Calculated properties

[spin-polarised G0W0 from HSE06 (with r2SCAN+U's spin-orbit coupling added)] rhombohedral VFeO3 [R-3, No. 148], start: HSE06: band gap by G0W0 from HSE06 with spin-orbit coupling = 1.66 eV, splitting of the conduction edge between the spins by G0W0 from HSE06 with spin-orbit coupling = 1.90 eV, margin from the conduction edge up to the lowest empty d level by G0W0 from HSE06 with spin-orbit coupling = 0.00 eV